m-HfO2, Nb(Hf)–Va(O), charge -1, spin 1, on the O site with 4 Hf at a mean 2.20 Å, about C1 symmetry, nucleus: Hf with 6 O at 2.00 to 2.27 Å, 3.28 Å from the atom with the most spin by DD-PBE0 on HSE06 geometries (remark: hardly checked against measurements for such a metal; the isotropic part lacks core polarization) -> isotropic ¹⁷⁷Hf hyperfine coupling a -11.1 MHz, axial ¹⁷⁷Hf hyperfine coupling b (A∥ = a + 2b) -0.93 MHz
interstitial H close to the interface of Al2O3 on the In-terminated (001) surface of InP, 9.1 Å into the InP from interface 1, the upper cation-terminated (001) face of InP against Al2O3, bonded to 1 P at charge +1, bonded to 1 In at charge -1 by HSE (remark: one site in one model; one charge is only metastable; this method missed its lab check) -> transition level above valence band of InP (+1/0) 1.56 eV, transition level below conduction band of InP (+1/0) -0.24 eV, transition level above valence band of amorphous Al2O3 (+1/0) 3.36 eV, transition level below conduction band of amorphous Al2O3 (+1/0) 2.08 eV
NbSi2 (No. 180), Zr(Si), rich limits from the elemental reference phases or the onset of spontaneous vacancy formation, neglecting secondary compound phases by RPBE on r2SCAN geometries (remark: not checked against measurements) -> solution energy (Nb-rich, Zr from bulk Zr) 1.03 eV, solution energy (Si-rich, Zr from bulk Zr) 1.81 eV
NiSi (No. 62), As_Si–C_Ni pair with C off-center, MnP structure type, 96-site cell, separated by 3.41 Å (3.93 Å between the unrelaxed lattice sites), 1 common host neighbour(s), C with 4 Si and 1 Ni neighbours by r²SCAN -> change in the relaxation volume on pairing 0.0 Å³, largest displacement of a host atom 0.69 Å, Bader charge of As -0.11 e, shortest As-Ni distance 2.29 Å, displacement of As off the lattice site 0.04 Å, Bader charge of C -2.53 e
an extra Ta atom in organosilicate glass (SiCOH) with CH2 as a quarter of its bridges, charge +1, Fermi level at mid-gap, mean over cells' lowest sites by r²SCAN (remark: not checked against measurements; the glass is a bond-switching model) -> solution energy (against bulk Ta) 3.89 eV, solution energy (against a free Ta atom) -4.03 eV
Si2Cl6/C54-TiSi2(111) (Si termination, F precoverage 13.2 nm⁻²), periodic surface cell of 1.36 square nanometres by rev-vdW-DF2 (remark: the surface itself rearranges; the layer rearranges into a lower form than its reference; the layer has a lower arrangement that the search missed; the search may have missed a lower arrangement of the layer; may include a further rebuilding of the surface; the layer is metastable) -> Cl-Si bond length within the adsorbate 2.05 Å, Si-Si bond length within the adsorbate 2.37 Å
a-InGaZnO (In:Ga:Zn = 2:1:1), O atom (bonded to 3 In and 1 Ga; 3.71 Å from the defect) at interstitial H (charge -1; as H on metal; nearest metals In at 1.8 Å, Ga at 1.9 Å, Ga at 2.7 Å, Ga at 3.2 Å and In at 3.2 Å) by r²SCAN (remark: not checked against measurements; a learned potential made the glass; the structure isn't a minimum in HSE06; usually not the lowest form at this charge; includes a lasting rearrangement of the glass; without the cell's charged background, about 0.2 eV higher per unit of positive charge; with the core hole its sign may differ) -> initial-state O 1s binding-energy shift (relative to its element's mean in the defect-free film) 0.10 eV, initial-state O 1s binding-energy shift (relative to the same atom without the defect) -0.02 eV
V_O-2H complex in a-InGaZnO with In:Ga:Zn = 3:1:2, avg. over sites by DD-PBE0 + transition-state theory with r2SCAN prefactors (remark: a learned potential made the glass; not checked against measurements; a larger cell would probably lower r2SCAN's barrier at most sites) -> log10 of the lowest-barrier hop's rate per second (charge 0, from two H on metals to H2, at 100 °C) -2.2, log10 of the lowest-barrier hop's rate per second (charge 0, from two H on metals to H2, at 250 °C) 2.0, log10 of the lowest-barrier hop's rate per second (charge 0, from two H on metals to H2, at 400 °C) 4.4
Re at the metal/ceramic-type coincidence boundary joining Cu(111) to the Si-terminated (111) face of 3C-SiC, one solute atom per 0.72 nm², with SiC strained -1.4% and -1.4% to fit a 13:9 surface-cell match at 13.9° rotation by RPBE (remark: the same calculation in r2SCAN missed its lab check; an idealized interface, with no sites tried inside the SiC; the conductor would break within itself first) -> Rice-Wang change in the work of separation per solute atom (negative if embrittling) (solute on the Cu fracture surface) 1.04 eV
HfZrO4 (P21), K on Zr's site, an ordered alloy by r2SCAN with HSE06 band edges + a polaron self-interaction correction -> zero phonon line (electron capture at charge -2) 4.03 eV, relaxation energy (electron capture at charge -2) 1.33 eV, mean phonon energy (electron capture at charge -2) 63 meV, lower bound on the Huang Rhys factor (electron capture at charge -2) 21.2, classical barrier to nonradiative capture (electron capture at charge -2) 1.37 eV, emission width at 300 K (electron capture at charge -2) 0.74 eV
the reaction SiH4* → SiH3* + H* on Mo(110) precovered with 2.3 acac per nm², 1.75 nm² cell, acac: acetylacetonate by harmonic transition-state theory on r2SCAN+rVV10//rev-vdW-DF2 (remark: the same calculation in rev-vdW-DF2 missed its lab check on clean surfaces' barriers; an adsorbed state may be short-lived; it may split as it lands; the layer has a lower arrangement that the search missed; no saddle, as the path falls straight to the products) -> log10 of the forward rate constant in s⁻¹ (200 °C) 12.1, log10 of the forward rate constant in s⁻¹ (300 °C) 12.2, log10 of the forward rate constant in s⁻¹ (400 °C) 12.3
dimerized Si(100)-(2×1) with one terminal Si-Cl bond per dimer atom, etch step (*Si)2(*SiCl)SnCl + Cl2(g) → (*Si)2SnCl2 + *SiCl2 (Cl2 breaking the Sn-Si dimer bond; Sn in place of the reacting Si atom), lateral cell size: 1.18 nm² by rev-vdW-DF2//r2SCAN+rVV10 (remark: not checked against measurements) -> adsorption energy before reaction (negative if bound) -0.25 eV, reaction energy (from the separated reactants to the product, at the best site found) -1.89 eV
zircon-type HfSiO4, N(O)–P(Si), charge +1, spin 1/2, about Cs symmetry, nucleus: Hf with 7 O at 2.07 to 2.29 Å and 1 N at 2.24 Å, 2.24 Å from the atom with the most spin by PBEsol on HSE06 geometries (remark: the isotropic part lacks core polarization) -> isotropic ¹⁷⁷Hf hyperfine coupling a -15.7 MHz, axial ¹⁷⁷Hf hyperfine coupling b (A∥ = a + 2b) -0.87 MHz
wurtzite GaN (No. 186), Mn(Ga)–Va(Ga), charge 0, spin 5/2, about Cs symmetry, nucleus: Ga with 4 N at 1.95 Å, 3.19 Å from the atom with the most spin, mean of 2 alike by HSE (remark: may be spin-contaminated; the isotropic part lacks core polarization) -> principal ⁶⁹Ga hyperfine value (smallest in size) 7.88 MHz, principal ⁶⁹Ga hyperfine value (middle in size) 8.45 MHz, principal ⁶⁹Ga hyperfine value (largest in size) 10.0 MHz
EtSH adsorbed on α-cristobalite SiO2(101) with 4.9 OCH3 per nm², coverage 0.61 per nm², intact by rev-vdW-DF2//r2SCAN+rVV10 (remark: not checked against measurements; distant slab atoms move, so it may depend on the cell's size; at best metastable, as a reacted form is lower in r2SCAN+rVV10) -> adsorption energy (negative if bound) -0.37 eV
amorphous In-Ga-Zn oxide (In:Ga:Zn = 3:2:1), O atom (bonded to 2 In and 1 Ga at 1.81 to 2.13 Å), defect-free, quenched sample 3 by HSE06 on r2SCAN geometries (remark: such values missed their lab check; a learned potential made the glass) -> quadrupole coupling C_Q of ¹⁷O 5.10 MHz
H monomer on bare RuAl(110) by transition-state theory on rev-vdW-DF2 (remark: the same calculation in r2SCAN+rVV10 missed its lab check on barriers) -> rate per path of hopping in the easiest direction (25 °C) 6.4e+07 s⁻¹, rate per path of hopping in the easiest direction (100 °C) 8.2e+08 s⁻¹, rate per path of hopping in the easiest direction (250 °C) 1.6e+10 s⁻¹, rate per path of hopping in the easiest direction (400 °C) 8.1e+10 s⁻¹
(-111)-oriented monoclinic ZrO2 after surface hydroxylation (4.5 × 10¹⁴ OH/cm² in bridging sites), surface Zr atom (bonded to 6 O, and to S of the adsorbate; 1.6 Å below the adsorbate-free surface's top heavy atom) beside intact adsorbed HexSH, adsorption density 0.75 nm⁻² by HSE06 ΔSCF on r2SCAN+rVV10 geometries (remark: its lab check passed, but had no case like this; at best metastable, as a reacted form is lower; less sure for a transition metal in a compound) -> core-level Zr 3d5/2 binding-energy shift (relative to the substrate's own line) -0.29 eV
GaMe3 adsorbed on bare β-Si3N4(10-10), coverage 0.76 per nm², intact by RPBE-D3//r2SCAN+rVV10 (remark: not checked against measurements; partly dissociated, with a bond stretched by over 18%; at best metastable, as a reacted form is lower in r2SCAN+rVV10) -> adsorption energy (negative if bound) -1.36 eV
short-circuited Cu(111)/wurtzite Ga0.67Sc0.33N(0001)/Cu(111) capacitor, single-domain ordered-alloy slab with 8 cation planes, minority cations forming zigzag chains, fcc copper strained to fit the slab, atomically abrupt interfaces by LDA on r2SCAN+rVV10 geometries (remark: the same calculation in HSE06 missed its lab check) -> electron barrier (interface that the polarization points away from) 1.62 eV, electron barrier (interface that the polarization points toward) 1.60 eV, hole barrier (interface that the polarization points away from) 1.47 eV, hole barrier (interface that the polarization points toward) 1.49 eV
Si3N4 on the polar faces of Al0.25Ga0.75N, N atom (bonded to 3 Si at 1.73 to 1.88 Å; 3.5 Å from the defect's centre; 3.7 Å into the amorphous Si3N4 from the interface at the metal face (0001) of Al0.25Ga0.75N) at an N vacancy (charge -1; 5.3 Å into the amorphous Si3N4 from the interface at the N face (000-1) of Al0.25Ga0.75N) in a stack by HSE (remark: one small model of the interface) -> intrinsic-atomic-orbital (IAO) charge of N (ground state) -1.09 e
antipolar orthorhombic (Pbca) Hf0.5Zr0.5O2 with Ba on 6.25% of the cation sites and compensating vacancies on 3.12% of the O sites, clamped to the polar phase's (001) plane at 0% biaxial strain, in its own lowest orientation, one quasi-random Hf15Zr15Ba2O62 cell by r2SCAN+rVV10 -> mean Bader charge of Ba 1.54 e, mean Bader charge of Hf 2.72 e, mean Bader charge of Zr 2.68 e, mean Bader charge of O -1.35 e
a-Y2O3, reaction Y-O + NH3 → Y-NH2 + H-O of one molecule with one Y-O bond, at one representative 2.16 Å Y–O bond, attacked Y coordinated by 6 O, leaving O by 4 Y at 87°, 100° and 105° to that bond by rev-vdW-DF2 on r2SCAN+rVV10 geometries (remark: not checked against measurements; a learned potential made the glass; other bonds change too; the search is unsure in glasses with a metal; includes a lasting rearrangement of the glass) -> energy of the molecule beside the bond before it reacts (relative to the free gas and the empty glass) 1.62 eV
bare Pt(111), O atom (in C12H9Co2O6; bonded to C; O-C 1.14 Å; one of 2 alike) of reacted dicobalt hexacarbonyl tert-butylacetylene (split into C12H9Co2O6 (on Pt) and H (on Pt)), coverage 0.94 per nm² by r2SCAN on r2SCAN+rVV10 geometries (remark: other products may be lower; a charge-transfer final state, so the main line may lie higher) -> Bader charge of O (with the core hole, counting its charge) -0.69 e, adsorbate's gain of Bader electrons with the core hole (which overstates the charge transfer) 0.94